PbCdSiSe4 (Fdd2) was studied in hybrid DFT (HSE06), where its calculated minimum direct band gap equals 2.73 eV. Within r²SCAN+rVV10, K2 Pr1 S4 Sb1 (P21, monoclinic) is found to have a formation enthalpy of -1.47 eV atom⁻¹. Within DD-r²SCANH with spin-orbit coupling, ordered Ga2SiAsTe0.5Se1.5 (P3m1, trigonal) is found to have an energy by which the lowest direct gap exceeds the band gap with the DD-r2SCANH functional of 0.27 eV. Within r²SCAN+DMFT at 600 K with a fixed double counting, paramagnetic, with an assumed rate for phonons, B2 Fe3 Ni3 (P21, monoclinic) is found to have a ρ (paramagnetic, DMFT, T = 600 K) of 134 micro-ohm cm and a DMFT thermopower in the paramagnetic state at 600 K of -6 uV/K. The (100) surface plane of Ga2 Te5 Zn4 (I41/amd, tetragonal) was studied in r²SCAN+rVV10, where its specific surface energy equals 0.56 J m-2. Bi2 Mg2 Na1 (C2/m, monoclinic) was studied in DFT (LDA), where its K_0 equals 28 GPa. ordered Sr2AgHg0.5Cd1.5V3O12 (P1, triclinic) was studied in DFT (r2SCAN), where its formation enthalpy equals -2.32 eV atom⁻¹. Cu3 Ir2 (R-3m, rhombohedral) was studied in DFT-PBEsol, where its volume per atom equals 12.7 Å³ per atom. Within hybrid DFT (HSE06), Al2 Mg1 P4 Si1 (Pmc21, orthorhombic) is found to have a calculated E_g of 2.50 eV. Within hybrid DFT (HSE06), Cs5 K1 O7 Ti2 (P21, monoclinic) is found to have a calculated minimum direct band gap of 4.92 eV and a bandgap calculated with spin–orbit coupling (SOC) of 4.92 eV. Bi1 In1 Li2 S4 (P2/c, monoclinic) was studied in DFT (r2SCAN), where its volume per atom equals 20.3 Å³ per atom. Bi1 Te2 Y3 (Immm, orthorhombic) was studied in the bands' velocities (r²SCAN, with PBEsol's spin-orbit correction), where its r2SCAN plasma energy including any spin-orbit correction equals 4.59 eV. Al1 Rh1 Ru1 Zr1 (P4/nmm, tetragonal) was studied in DFT (r2SCAN), where its K_0 equals 202 GPa. Within DFT (r2SCAN), Ba3SiO (R-3c) is found to have a formation enthalpy of -1.40 eV atom⁻¹. Within DFT (r2SCAN), Al1 B4 Mn1 (P6/mmm, hexagonal) is found to have a magnetic moment per atom of 0.00 μ_B/atom. Within r²SCAN+U, NiPdO3 (R-3) is found to have a calculated minimum direct band gap of 1.84 eV.